Formula, Symmetry, Theory, Volume [A^3/atom]
Ba2TaSnO6, P4/mmm, r2SCAN, 14.5